Calculated properties

At the PBEsol (partly with r²SCAN force constants) + T-matrix and Boltzmann transport level, Fe$_{\mathrm{Zn}}$ in zinc indium gallium oxide ZnInGaO$_4$ (space group R3m) (ordered model, charge +2, 4 unpaired electrons, no free-carrier scattering, 1e20 defects/cm³, averaged over directions) (remark: the same calculation in r2SCAN missed its lab check on dopants that give free carriers; the defect's scattering is probably a little low; leaves out scattering by the defect's spin or reorientation; the real, disordered material conducts heat much less well) shows a κ$_{ph}$ at T = 200 K of 30.4 W/mK, a κ$_{ph}$ at T = 400 K of 13.9 W/mK and a κ$_{ph}$ at T = 600 K of 9.02 W/mK.

At the transition-state theory with Eckart tunneling on r²SCAN-D4//ωB97X-D3(BJ) level, the insertion SnCl$_4$(g) + SiF$_2$(g) → Sn(SiClF$_2$)Cl$_3$(g) (remark: the same calculation in ωB97M-V missed its lab check on rates; may be far slower at low pressure) shows a base-10 logarithm of the limiting high-pressure rate constant k$_∞$ in cm³ molecule⁻¹ s⁻¹ at 100 °C of -13.0, a base-10 logarithm of the limiting high-pressure rate constant k$_∞$ in cm³ molecule⁻¹ s⁻¹ at 200 °C of -13.2, a base-10 logarithm of the limiting high-pressure rate constant k$_∞$ in cm³ molecule⁻¹ s⁻¹ at 300 °C of -13.4 and a base-10 logarithm of the limiting high-pressure rate constant k$_∞$ in cm³ molecule⁻¹ s⁻¹ at 400 °C of -13.4.